At the r2SCAN meta-GGA level, Ru5Rh (space group C2/m) (+2.4% biaxial strain in the (001) plane) shows a volume of 13.9 Å³/atom.